Computed values

non-crystalline SiO2 carrying 4.1 Si-CH3 terminations per nm² of surface, C atom (in a molecule with no bond to the surface; bonded to 2 H and 2 C) of intact adsorbed (3-aminopropyl)triethoxysilane, coverage = 0.69/nm2 | r²SCAN on r²SCAN+rVV10 geometries (remark: one small patch, and a learned potential made the glass) | atoms-in-molecules (AIM) charge on C in the ground state 0.05 e | C Bader charge (core-hole state, incl. hole charge) -1.05 e | Bader electron gain ΔN of the adsorbate in response to core ionization (overestimates the transferred charge) 0.06
sapphire (aluminum oxide), C replacing O neighboring C replacing Al, charge +3, atom: C with 2 O at 1.48 to 1.51 Å, 1 C at 1.49 Å and 1 Al at 2.16 Å, part of the defect | r²SCAN | QTAIM atomic charge of C in the ground state 0.40 e